Simulation summary

Compound	System	Method	Remark	Result
pair of neutral In and Tl atoms in vacuum	lowest potential curve found, separated-atom asymptote set to zero	scalar-relativistic r²SCAN	not checked against measurements	interaction energy at a separation of 0.4 Å 8657.0 eV; interaction energy at a separation of 0.45 Å 6052.9 eV; interaction energy at a separation of 0.5 Å 4382.5 eV; interaction energy at a separation of 0.6 Å 2465.8 eV; interaction energy at a separation of 0.7 Å 1429.6 eV; interaction energy at a separation of 0.8 Å 851.8 eV
an isolated pair of neutral Hf atoms	lowest electronic state found, relative to the separate atoms	scalar-relativistic PBE0	not checked against measurements	interaction energy at a separation of 0.9 Å 430.1 eV; interaction energy at a separation of 1 Å 254.9 eV
pair of neutral K and Ta atoms in vacuum	lowest potential curve found, separated-atom asymptote set to zero	scalar-relativistic ωB97M-V	not checked against measurements; lacks spin-orbit coupling, which matters here	interaction energy at a separation of 1 Å 145.3 eV; interaction energy at a separation of 1.1 Å 95.49 eV; interaction energy at a separation of 1.2 Å 63.69 eV; interaction energy at a separation of 1.3 Å 42.94 eV; interaction energy at a separation of 1.4 Å 29.13 eV; interaction energy at a separation of 1.5 Å 19.79 eV
an isolated pair of neutral Ni and Lu atoms	lowest electronic state found, relative to the separate atoms	scalar-relativistic LDA	not checked against measurements	interaction energy at a separation of 0.7 Å 682.1 eV; interaction energy at a separation of 0.8 Å 375.4 eV; interaction energy at a separation of 0.9 Å 213.5 eV; interaction energy at a separation of 1 Å 124.4 eV; interaction energy at a separation of 1.1 Å 72.77 eV; interaction energy at a separation of 1.2 Å 41.74 eV